Calculated properties

With MACE-MPA-0 (machine-learned potential), we obtain for Y2RhZn (No. 123) an atomic volume of 21.5 Å³/atom.